Calculated properties

Calculations on ilmenite-type NiMnO$_{3}$ (temperature: 300 K) with r2SCAN+U yield a cubic forces at classical thermal displacements percent of harmonic of 13, a four phonon percent of heat carrying phonons scattering of 3 and a tunnelling percent of conductivity of 1.
Calculations on BaZrWO$_{6}$ (P$\bar{3}$1c) (temperature: 300 K) with r²SCAN yield a cubic forces at classical thermal displacements percent of harmonic of 15, a four phonon percent of heat carrying phonons scattering of 10 and a tunnelling percent of conductivity of 13.
With r2SCAN+U, we obtain for CuCoCrO$_{4}$ (P4$_{1}$22) (temperature: 300 K) a cubic forces at classical thermal displacements percent of harmonic of 14, a four phonon percent of heat carrying phonons scattering of 10 and a tunnelling percent of conductivity of 9.
Calculations on InAlO$_{3}$ (R$\bar{3}$) (temperature: 300 K) with r²SCAN yield a cubic forces at classical thermal displacements percent of harmonic of 13, a four phonon percent of heat carrying phonons scattering of 3 and a tunnelling percent of conductivity of 3.
Calculations on Ge$_{2}$O$_{3}$ (R$\bar{3}$) (temperature: 300 K) with r2SCAN+rVV10 yield a cubic forces at classical thermal displacements percent of harmonic of 13, a four phonon percent of heat carrying phonons scattering of 3 and a tunnelling percent of conductivity of 1.
With r2SCAN+U, we obtain for CaCoFeF$_{6}$ (P4$_{2}$nm) (temperature: 300 K) a cubic forces at classical thermal displacements percent of harmonic of 24, a four phonon percent of heat carrying phonons scattering of 23 and a tunnelling percent of conductivity of 23.
Calculations on BaAl2Se4 (Cccm) (at 300 K) with r2SCAN+rVV10 yield a cubic forces at classical thermal displacements percent of harmonic of 17, a four phonon percent of heat carrying phonons scattering of 6 and a tunnelling percent of conductivity of 4.
With r²SCAN, we obtain for LiSmP$_{4}$O$_{12}$ (C2/c) (temperature: 300 K) a cubic forces at classical thermal displacements percent of harmonic of 13, a four phonon percent of heat carrying phonons scattering of 14 and a tunnelling percent of conductivity of 11.
Calculations on ferroelectric orthorhombic zirconia (temperature: 600 K) with r²SCAN yield a cubic forces at classical thermal displacements percent of harmonic of 17, a four phonon percent of heat carrying phonons scattering of 6 and a tunnelling percent of conductivity of 18.
Calculations on keutschite (AgCu$_{2}$AsS$_{4}$) (temperature: 300 K) with r²SCAN yield a cubic forces at classical thermal displacements percent of harmonic of 24, a four phonon percent of heat carrying phonons scattering of 29 and a tunnelling percent of conductivity of 12.
Calculations on ordered Ga$_{0.25}$Al$_{0.75}$N (Pmn2$_{1}$) (temperature: 600 K) with r²SCAN yield a cubic forces at classical thermal displacements percent of harmonic of 17, a four phonon percent of heat carrying phonons scattering of 4 and a tunnelling percent of conductivity of 1.
With r2SCAN+rVV10, we obtain for Gd$_{7}$CoI$_{12}$ (P1) (temperature: 300 K) a cubic forces at classical thermal displacements percent of harmonic of 21, a four phonon percent of heat carrying phonons scattering of 6 and a tunnelling percent of conductivity of 14.
With r²SCAN, we obtain for Bi$_{2}$GeO$_{5}$ (Cmc2$_{1}$) (temperature: 300 K) a cubic forces at classical thermal displacements percent of harmonic of 15, a four phonon percent of heat carrying phonons scattering of 19 and a tunnelling percent of conductivity of 26.
With r²SCAN, we obtain for Ag$_{2}$Cu$_{2}$TeO$_{6}$ (C2/m) (temperature: 300 K) a cubic forces at classical thermal displacements percent of harmonic of 17, a four phonon percent of heat carrying phonons scattering of 20 and a tunnelling percent of conductivity of 6.
Calculations on CaZrSi2O7 (C2) (at 300 K) with r²SCAN yield a cubic forces at classical thermal displacements percent of harmonic of 13, a four phonon percent of heat carrying phonons scattering of 20 and a tunnelling percent of conductivity of 13.
With r2SCAN+U, we obtain for MoF3 (R-3c) (at 600 K) a cubic forces at classical thermal displacements percent of harmonic of 28, a four phonon percent of heat carrying phonons scattering of 20 and a tunnelling percent of conductivity of 12.